{"formula": "CaLaZn", "sg": "I4mm", "case": "(110) surface, 12.7 Å film", "xc": "DFT (r2SCAN)", "γ_surf [J/m^2]": 0.72}